Computed values

a 180° ferroelectric domain wall lying in the (10-10) plane of wurtzite Al0.667Sc0.333N (IDB* (zigzag) domain wall, one random supercell of 216 sites, no configurational averaging) was studied in r2SCAN+rVV10, where its mean bond length of Al (inside a domain) equals 1.909 Å, its mean bond length of Sc (inside a domain) equals 2.082 Å, its mean bond length of Al (at the wall) equals 1.904 Å and its mean bond length of Sc (at the wall) equals 2.102 Å.
Within r2SCAN+rVV10, a 180° ferroelectric domain wall lying in the (31-40) plane of wurtzite AlN (IDB*-type boundary kinked every 3½ cells, advancing by displacement of its kinks) is found to have a mean bond length of Al (inside a domain) of 1.889 Å, a mean bond length of Al (at the wall) of 1.883 Å and a mean bond length of Al (at the moving wall's transition state) of 1.881 Å.
aluminum-doped TiO2 anatase (2 Al in place of titanium and 1 vacant oxygen site in 8 formula units) (lowest-energy arrangement identified, zero stress, space group P-1) was studied in r2SCAN+rVV10 (remark: not checked against measurements; the anatase cell is partly reconstructed; a lower form of the anatase cell exists), where its mean bond length of Al equals 1.819 Å, its effective coordination number of Al equals 4.8, its mean bond length of Ti equals 1.931 Å and its effective coordination number of Ti equals 5.4.
the 180° domain wall on (10-10) in wurtzite Al0.833Y0.083B0.083N (the zigzag inversion boundary IDB*, one random arrangement of 216 sites) was studied in r2SCAN+rVV10, where its mean bond length of Al (inside a domain) equals 1.898 Å, its mean bond length of Y (inside a domain) equals 2.218 Å, its mean bond length of B (inside a domain) equals 1.583 Å, its mean bond length of Al (at the wall) equals 1.891 Å, its mean bond length of Y (at the wall) equals 2.258 Å and its mean bond length of B (at the wall) equals 1.524 Å.
a 180° ferroelectric domain wall lying in the (21-30) plane of wurtzite Al0.833Sc0.167N (IDB*, kink density 1 per 2.5 cells, wall displacement via kink migration, single random-alloy realization, 216 sites) was studied in r2SCAN+rVV10, where its mean bond length of Al (inside a domain) equals 1.901 Å, its mean bond length of Sc (inside a domain) equals 2.057 Å, its mean bond length of Al (at the wall) equals 1.896 Å and its mean bond length of Sc (at the wall) equals 2.054 Å.
the 180° domain wall on (11-20) in wurtzite Al0.750Ga0.250N (the armchair inversion boundary, one random arrangement of 240 sites) was studied in r2SCAN+rVV10, where its mean bond length of Al (inside a domain) equals 1.891 Å, its mean bond length of Ga (inside a domain) equals 1.940 Å, its mean bond length of Al (at the wall) equals 1.884 Å and its mean bond length of Ga (at the wall) equals 1.934 Å.
a rutile TiO2 supercell (16 formula units) containing 1 oxygen vacancy and 2 Al substituting for Ti (lowest arrangement found, (110) film strained 50% of the way to the lattice of MoO2, space group Cm) was studied in r2SCAN+rVV10 (remark: not checked against measurements; the rutile cell can't hold a distortion that may lower it; for one orientation of the dopants), where its mean bond length of Al equals 1.897 Å, its shortest bond of Al equals 1.834 Å, its effective coordination number of Al equals 5.8, its largest displacement of Al from its ideal site equals 0.08 Å, its mean bond length of Ti equals 1.932 Å and its shortest bond of Ti equals 1.737 Å.
a rutile TiO2 supercell (16 formula units) containing 1 oxygen vacancy and 2 Al substituting for Ti (lowest arrangement found, (110) film at -2% biaxial strain, space group Fmm2) was studied in r2SCAN+rVV10 (remark: not checked against measurements; the rutile cell can't hold a distortion that may lower it; for one orientation of the dopants), where its mean bond length of Al equals 1.878 Å, its shortest bond of Al equals 1.847 Å, its effective coordination number of Al equals 5.9, its largest displacement of Al from its ideal site equals 0.06 Å, its mean bond length of Ti equals 1.913 Å and its shortest bond of Ti equals 1.737 Å.
Within r2SCAN+rVV10, the 180° domain wall on (21-30) in wurtzite Al0.917Ga0.083N (an IDB* with a kink every 2½ cells, whose step moves those kinks, one random arrangement of 216 sites) is found to have a mean bond length of Al (inside a domain) of 1.890 Å, a mean bond length of Ga (inside a domain) of 1.941 Å, a mean bond length of Al (at the wall) of 1.883 Å and a mean bond length of Ga (at the wall) of 1.935 Å.
a perovskite-type SrTiO3/LaAlO3 superlattice with (110) interfaces (period: 2 + 2 cation planes, stress: zero, space group: P2/m) was studied in r2SCAN+rVV10 (remark: not checked against measurements), where its mean bond length of Al equals 1.911 Å, its shortest bond of Al equals 1.894 Å, its effective coordination number of Al equals 6, its largest displacement of Al from its ideal site equals 0.02 Å and its largest displacement of O from its ideal site equals 0.21 Å.
(La, Al) co-substituted perovskite SrTiO3 (1 La on Sr sites and 1 Al on Ti sites per 4 formula units) (epitaxial (001) film at a biaxial strain of -2%, most stable of the arrangements tested, P2 structure) was studied in r2SCAN+rVV10 (remark: not checked against measurements; for one orientation of the dopants), where its mean bond length of Al equals 1.898 Å, its shortest bond of Al equals 1.872 Å, its effective coordination number of Al equals 5.9, its largest displacement of Al from its ideal site equals 0.00 Å and its largest displacement of O from its ideal site equals 0.37 Å.
Within r2SCAN+rVV10, a 180° ferroelectric domain wall lying in the (21-30) plane of wurtzite Al0.333Ga0.667N (IDB*, kink density 1 per 2.5 cells, wall displacement via kink migration, single random-alloy realization, 216 sites) is found to have a mean bond length of Al (inside a domain) of 1.892 Å, a mean bond length of Ga (inside a domain) of 1.943 Å, a mean bond length of Al (at the wall) of 1.887 Å and a mean bond length of Ga (at the wall) of 1.936 Å.